Computed values

compound, symmetry, case, theory, result
hexagonal ScAl₃C₃, P6₃/mmc, uniaxial [0001] strain of +1%, CHGNet 0.3.0 (machine-learned potential), lowest zone-centre optic mode frequency (negative when imaginary) -102.3 cm^-1
hexagonal FeCo₂Ni, P6̄m2, -, DFT (PBEsol), volume 10.5 Å^3/atom